Computed values

crystal & space group & functional & mean atomic volume [Å³/atom] \\
\hline
monoclinic Be$_{4}$ZrN$_{4}$ & C2/c, No. 15 & r2SCAN & 8.6 \\
tetragonal RbW$_{18}$Mo$_{8}$Bi$_{4}$ & P4/mmm, No. 123 & r2SCAN & 18.9 \\
LaBi3O6 & Ia-3 & r2SCAN & 17.5 \\
cubic Sc$_{2}$AgGa & Fm$\bar{3}$m, No. 225 & r2SCAN & 19.4 \\